Calculated properties

compound  symmetry  case  functional  remark  formation energy [eV]
orthorhombic Cs₂MnSe₂  Ibam, no. 72  neutral Mn vacancy, 30-atom cell, μi = μi(pure element)  LDA  not the ground state; doubtful: it includes the strain energy of another functional's geometry  0.90
orthorhombic CaLa₂Zn  Immm, no. 71  neutral Ca vacancy, 36-atom cell, μi = μi(pure element)  MACE-MPA-0 (machine-learned potential)  -  1.46
cubic Ba₂ScPbO₆  Fm-3m, no. 225  neutral Sc vacancy, 40-atom cell, μi = μi(pure element)  r²SCAN+SOC  doubtful: it includes the strain energy of another functional's geometry  14.95
cubic TiPdGe  F-43m, no. 216  neutral Ti vacancy, 48-atom cell, μi = μi(pure element)  MACE-MPA-0 (machine-learned potential)  -  2.05
trigonal Ta₂WSe₂Te₄  P3m1, no. 156  neutral Ta vacancy (site 1 of 2), 36-atom cell, μi = μi(pure element)  r²SCAN+rVV10  -  1.79
monoclinic Ga₃B₃NAs₅  P2, no. 3  neutral N interstitial, 24-atom cell, μi = μi(pure element)  HSE06  doubtful  0.83
tetragonal LaCuAlSi₂  I-4m2, no. 119  neutral La-on-Al antisite defect, 25-atom cell, μi = μi(pure element)  r²SCAN+SOC  doubtful: it includes the strain energy of another functional's geometry  1.75
IrCo3Si2  Pmc21  neutral Co-on-Ir antisite, 24-atom cell, from the pure elements  PBEsol  -  0.02